DFT results

According to HSE06, Pca21 La:HfO₂ (6.25% La on the cation sublattice, 1.56% compensating V_O on the O sublattice, dopants filling adjacent (001) cation planes in sequence) (stress-free, Hf30La2O63 cell, single domain, axis 1 the long one and 3 along the polarization as counted from fluorite) (remark: not checked against measurements) has an elastic constant C11 of 345 GPa, an elastic constant C22 of 391 GPa, an elastic constant C33 of 375 GPa, an elastic constant C23 of 125 GPa, an elastic constant C13 of 94 GPa and an elastic constant C12 of 135 GPa. According to r2SCAN+rVV10, Na/Sc co-substituted wurtzite ZnO with cation-site fractions of 8.33% Na and 8.33% Sc (stress-free, one quasi-random Zn40Na4Sc4O48 cell, single domain) (remark: not checked against measurements) has an elastic constant C11 of 189 GPa, an elastic constant C12 of 123 GPa, an elastic constant C13 of 106 GPa, an elastic constant C33 of 163 GPa and an elastic constant C44 of 35 GPa. According to LDA, wurtzite ZnS with Mg on 25% of the cation sites (stress-free, one quasi-random Zn36Mg12S48 cell, single domain) (remark: not checked against measurements) has an elastic constant C11 of 121 GPa, an elastic constant C12 of 62 GPa, an elastic constant C13 of 51 GPa, an elastic constant C33 of 138 GPa and an elastic constant C44 of 26 GPa. According to LDA, wurtzite ZnS with 8.33% Cd on the cation sublattice (stress-free, one quasi-random Zn44Cd4S48 cell, single domain) (remark: not checked against measurements) has an elastic constant C11 of 132 GPa, an elastic constant C12 of 65 GPa, an elastic constant C13 of 51 GPa, an elastic constant C33 of 157 GPa and an elastic constant C44 of 29 GPa. At the r2SCAN+rVV10 level, wurtzite GaN with Ca on 4.17% of the cation sites and Ge on 4.17% of the cation sites (stress-free, one quasi-random Ga44Ca2Ge2N48 cell, single domain) (remark: not checked against measurements) shows an elastic constant C11 of 341 GPa, an elastic constant C12 of 133 GPa, an elastic constant C13 of 102 GPa, an elastic constant C33 of 371 GPa and an elastic constant C44 of 90 GPa. At the r2SCAN level, polar orthorhombic (Pca21) ZrO₂ with Y on 6.25% of the cation sites and W on 3.12% of the cation sites (stress-free, one quasi-random Zr29Y2WO64 cell, single domain, axis 1 the long one and 3 along the polarization as counted from fluorite) (remark: not checked against measurements) shows an elastic constant C11 of 320 GPa, an elastic constant C22 of 369 GPa, an elastic constant C33 of 366 GPa, an elastic constant C23 of 119 GPa, an elastic constant C13 of 92 GPa and an elastic constant C12 of 120 GPa. According to PBEsol, V/N co-substituted polar orthorhombic ZrO₂, V at 3.12% of the cation sublattice and N at 1.56% of the anion sublattice (stress-free, one quasi-random Zr31VO63N cell, single domain, axis 1 the long one and 3 along the polarization as counted from fluorite) (remark: not checked against measurements) has an elastic constant C11 of 333 GPa, an elastic constant C22 of 362 GPa, an elastic constant C33 of 358 GPa, an elastic constant C23 of 120 GPa, an elastic constant C13 of 101 GPa and an elastic constant C12 of 128 GPa. According to r2SCAN+rVV10, 12.5% Ce-substituted polar orthorhombic ZrO₂ (Pca21) with layer-by-layer dopant filling of adjacent cation planes normal to a (stress-free, Zr28Ce4O64 cell, single domain, axis 1 the long one and 3 along the polarization as counted from fluorite) (remark: not checked against measurements) has an elastic constant C11 of 349 GPa, an elastic constant C22 of 366 GPa, an elastic constant C33 of 345 GPa, an elastic constant C23 of 120 GPa, an elastic constant C13 of 108 GPa and an elastic constant C12 of 145 GPa.